First-principles data

β-WB (space group Cmcm) (+1% uniaxial strain along [001]) was studied in r²SCAN, where its density of states within about 0.2 eV of the Fermi level equals 0.365 states/eV per atom, its mean Fermi velocity equals 7.066 10⁵ m/s, its energy relative to the unstrained cell equals 1.307 meV/atom and its uniaxial stress, positive in tension equals 4.229 GPa.
Within GGA-PBEsol, Pb2GeSn (space group P3m1, #156) (-0.8% biaxial strain in the (0001) plane) is found to have a density of states within about 0.2 eV of the Fermi level of 0.191 states/eV per atom, an energy relative to the unstrained cell of 1.014 meV/atom and a mean in-plane stress, positive in tension of -0.620 GPa.
CuPtAl2 (space group Pmmm) (on the lattice of IrPtAl2) was studied in optB88-vdW, where its density of states within about 0.2 eV of the Fermi level equals 0.325 states/eV per atom and its mean Fermi velocity equals 7.706 10⁵ m/s.
Within r²SCAN, the Mo-Pt-Al compound MoPtAl2 (space group P4/mmm, #123) (on the lattice of MoCuAl2) is found to have a density of states within about 0.2 eV of the Fermi level of 0.647 states/eV per atom and a mean Fermi velocity of 3.066 10⁵ m/s.
Within optB88-vdW, MgY2Cu (space group P4/mmm) (on the lattice of MgY2Ag) is found to have a density of states within about 0.2 eV of the Fermi level of 1.162 states/eV per atom and a mean Fermi velocity of 2.452 10⁵ m/s.
Within LDA, the Ti-Nb-Ag-Al compound TiNbAgAl5 (space group P4/mmm, #123) (on the lattice of TiNbCuAl5) is found to have a density of states within about 0.2 eV of the Fermi level of 0.763 states/eV per atom.
Within optB88-vdW, HfGaAl2 (space group P4/mmm) is found to have a density of states within about 0.2 eV of the Fermi level of 0.458 states/eV per atom.
Y2CoRu3P4 (yttrium cobalt ruthenium phosphide) (space group C222, #21) (+1% biaxial strain in the (001) plane) was studied in r²SCAN, where its density of states within about 0.2 eV of the Fermi level equals 0.477 states/eV per atom, its energy relative to the unstrained cell equals 3.272 meV/atom and its mean in-plane stress, positive in tension equals 3.391 GPa.
Ga3AsS2 (space group Immm, #71) was studied in GGA-PBEsol, where its density of states within about 0.2 eV of the Fermi level equals 0.253 states/eV per atom, its shear modulus (Hill average) equals 43.66 GPa, its Young's modulus (Hill average) equals 110.8 GPa, its Poisson's ratio (Hill average) equals 0.270, its longitudinal speed of sound in a polycrystal equals 5.044 km/s and its transverse speed of sound in a polycrystal equals 2.833 km/s.
Within LDA, GaSb (space group R-3m) is found to have a density of states within about 0.2 eV of the Fermi level of 0.045 states/eV per atom and an energy relative to the zinc blende structure of 81.64 meV/atom.
the Ag-Zn-Al compound Ag2Zn5Al (space group I4/mmm, #139) was studied in LDA, where its density of states within about 0.2 eV of the Fermi level equals 0.320 states/eV per atom.
Pb3Si5 (space group R3m) was studied in HSE, where its density of states within about 0.2 eV of the Fermi level equals 0.029 states/eV per atom.
Within HSE, LuCuSi (space group P63mc) is found to have a density of states within about 0.2 eV of the Fermi level of 0.117 states/eV per atom.
TaHf3CN3 (space group P3m1, #156) was studied in AM05, where its density of states within about 0.2 eV of the Fermi level equals 0.234 states/eV per atom.
Within HSE12s, the La-Ag-Al compound LaAg2Al3 (space group P6/mmm, #191) is found to have a density of states within about 0.2 eV of the Fermi level of 0.262 states/eV per atom.
Within HSE06+D3(BJ), Ti2S3Te (space group P3m1, #156) is found to have a density of states within about 0.2 eV of the Fermi level of 0.225 states/eV per atom, a shear modulus (Hill average) of 35.77 GPa, a Young's modulus (Hill average) of 86.07 GPa, an elastic constant C11 of 140.3 GPa, an elastic constant C12 of 30.29 GPa and an elastic constant C13 of 14.19 GPa.
Within SG4, CaPdNiP2 (calcium palladium nickel phosphide) (space group I-4m2, #119) is found to have a density of states within about 0.2 eV of the Fermi level of 0.419 states/eV per atom.
Within TM, the Nb-Ru-In compound NbRu2In (space group Fm-3m, #225) (on the lattice of HfRu2In) is found to have a density of states within about 0.2 eV of the Fermi level of 0.087 states/eV per atom.
Within GGA-PBEsol, the Sr-Mg-Zn compound Sr2MgZn (space group P4/mmm, #123) (+3.38% shear strain between [100] and [001]) is found to have a density of states within about 0.2 eV of the Fermi level of 0.750 states/eV per atom, a mean Fermi velocity of 4.228 10⁵ m/s, an energy relative to the unstrained cell of 2.765 meV/atom and a shear stress of 0.802 GPa.
In4NP2As (space group R3m, #160) (at 4 GPa) was studied in GGA-PBEsol, where its density of states within about 0.2 eV of the Fermi level equals 0.083 states/eV per atom.
ZrIr2Ga (space group P4/mmm) was studied in GGA-PBEsol, where its density of states within about 0.2 eV of the Fermi level equals 0.343 states/eV per atom, its shear modulus (Hill average) equals 79.95 GPa, its Young's modulus (Hill average) equals 214.8 GPa, its elastic constant C11 equals 306.1 GPa, its elastic constant C12 equals 189.6 GPa and its elastic constant C13 equals 176.9 GPa.
Within vdW-DF3-opt2, Ta2V2WCr (space group P4mm) is found to have a density of states within about 0.2 eV of the Fermi level of 1.131 states/eV per atom.
the V-Mo compound V6Mo (space group R-3, #148) (+3% biaxial strain in the (0001) plane, other dimensions held) was studied in LDA, where its density of states within about 0.2 eV of the Fermi level equals 1.570 states/eV per atom.
Within r2SCAN+SOC, SrLa2Se3 (strontium lanthanum selenide) (space group P-3m1, #164) is found to have a density of states within about 0.2 eV of the Fermi level of 0.412 states/eV per atom.